At the DFT-PBEsol level, Pd2Pt6In (space group Imm2, orthorhombic) shows a near-Fermi-level density of states (DOS, window half-width ≈ 0.2 eV) of 1.029 states/eV per atom.

At the hybrid DFT (HSE06) level, ordered FeSn0.8Si0.2 (space group P4/mmm, tetragonal) shows a near-Fermi-level density of states (DOS, window half-width ≈ 0.2 eV) of 0.349 states/eV per atom, a spin polarization near the Fermi level of -41.37 % and a highest spin magnetic moment among all atomic sites of 2.189 μ_B.

According to rMS-RPBEl, Ti2Sn (space group P6_3/mmc, hexagonal) (+3% uniaxial strain along [11-20], other dimensions held) has a near-Fermi-level density of states (DOS, window half-width ≈ 0.2 eV) of 0.584 states/eV per atom.

According to DFT (r2SCAN), AgCuAuSn (space group Pmmm) has a near-Fermi-level density of states (DOS, window half-width ≈ 0.2 eV) of 0.287 states/eV per atom.

According to rev-vdW-DF2, MoPd7 (space group I4/mmm) has a near-Fermi-level density of states (DOS, window half-width ≈ 0.2 eV) of 0.930 states/eV per atom.

At the DFT (r2SCAN) level, LaCuSbS (space group R-3m) shows a near-Fermi-level density of states (DOS, window half-width ≈ 0.2 eV) of 0.419 states/eV per atom.

At the vdW-DF level, SrHg2InBi (space group C2/m, monoclinic) (+2% biaxial strain in the (010) plane) shows a near-Fermi-level density of states (DOS, window half-width ≈ 0.2 eV) of 0.266 states/eV per atom and an average in-plane stress (σ_xx + σ_yy)/2 (tensile > 0) of 0.605 GPa.

According to DFT (r2SCAN), ScTiMn4 (space group P4/mmm, tetragonal) (remark: doubtful) has a near-Fermi-level density of states (DOS, window half-width ≈ 0.2 eV) of 1.002 states/eV per atom, a spin polarization near the Fermi level of -21.53 % and a highest spin magnetic moment among all atomic sites of 3.174 μ_B.

At the DFT-PBEsol level, triniobium aluminide (space group P4/mmm, tetragonal) (+3% shear strain between [110] and [001]) shows a near-Fermi-level density of states (DOS, window half-width ≈ 0.2 eV) of 0.665 states/eV per atom, an energy relative to the unstrained structure of 2.699 meV per atom and a σ_shear of 1.734 GPa.

At the SCAN+rVV10 level, Ag5Au2 (space group C2/m, monoclinic) (+2% biaxial strain in the (100) plane, other dimensions held) shows a near-Fermi-level density of states (DOS, window half-width ≈ 0.2 eV) of 0.269 states/eV per atom.

According to hybrid DFT (HSE06), MoSiO2 (space group P3m1, trigonal) (at 1 GPa) has a near-Fermi-level density of states (DOS, window half-width ≈ 0.2 eV) of 0.233 states/eV per atom and an average Fermi velocity of 7.882 10⁵ m/s.

According to PBEsol+SOC, TaMnIrNi (space group Pmmm, orthorhombic) has a near-Fermi-level density of states (DOS, window half-width ≈ 0.2 eV) of 0.861 states/eV per atom, a highest spin magnetic moment among all atomic sites of 1.938 μ_B and a magnitude of the largest atomic orbital magnetic moment of 0.016 μ_B.

At the OFR2 level, TaCo5Al4 (space group P4/mmm, tetragonal) (at 6 GPa) shows a near-Fermi-level density of states (DOS, window half-width ≈ 0.2 eV) of 0.362 states/eV per atom.

According to LAK, RuRhFe2P4 (space group Pm, monoclinic) (remark: doubtful) has a near-Fermi-level density of states (DOS, window half-width ≈ 0.2 eV) of 0.202 states/eV per atom, a spin polarization near the Fermi level of -38.55 % and a highest spin magnetic moment among all atomic sites of 1.178 μ_B.

At the r2SCAN+SOC level, NbPt3 (space group Pm-3m, cubic) (-1.5% uniaxial strain along [001]) shows a near-Fermi-level density of states (DOS, window half-width ≈ 0.2 eV) of 1.287 states/eV per atom, an average Fermi velocity of 2.366 10⁵ m/s, an energy relative to the unstrained structure of 2.022 meV per atom and a uniaxial tensile stress (negative in compression) of -2.775 GPa.

At the r2SCAN+D3(BJ) level, Ga2S2Te (space group R-3m, rhombohedral) (-1% biaxial strain in the (0001) plane) shows a near-Fermi-level density of states (DOS, window half-width ≈ 0.2 eV) of 0.216 states/eV per atom, an energy relative to the unstrained structure of 2.290 meV per atom and an average in-plane stress (σ_xx + σ_yy)/2 (tensile > 0) of -1.685 GPa.